Calculations on the (100) facet of In4GaP4As (#119) (d_slab = 8.2 Å) with PBEsol yield an average nearest-neighbor distance of 2.483 Å, a height difference between the highest and lowest nuclei in the film of 6.959 Å and a min. internuclear distance of 2.336 Å.